Computed values

Q: What does DFT (r2SCAN) give for tetragonal Ta2AgCu (P4mm)?
A: The formation energy is 0.25 eV/atom.

Q: What does PET-OMat-S (machine-learned potential) give for tetragonal MnFe2Ni3 (P4/mmm) (remark: without LO-TO splitting)?
A: The highest zone-center phonon is 255 cm-1.

Q: What does DFT-PBEsol give for Zr6Ag3Al2In (Cmmm)?
A: The volume is 19.3 Å³/atom.

Task: estimate the B1WC result for rhombohedral InAlO3 (R-3).
Answer: calculated smallest direct gap 4.282 eV

Task: estimate the HISS result for BaAgBiSe3 (P21/m).
Answer: calculated band gap 1.75 eV

Task: estimate the DFT (r2SCAN) result for rhombohedral TlBiF6 (R-3m).
Answer: lowest optical phonon at the zone centre (negative if imaginary) -49.32 cm⁻¹ and mean electronic relative permittivity 2.809

Task: estimate the hybrid DFT (HSE06) result for rhombohedral ordered Mg0.75Cd0.25O (R-3m).
Answer: calculated band gap 3.88 eV

Q: What does TM give for trigonal Pd2In3 (P-3m1) (under uniaxial strain of +1.2% in the [0001] direction)?
A: The density of states within about 0.2 eV of the Fermi level is 0.289 states/eV per atom and the uniaxial stress, positive in tension is 1.742 GPa.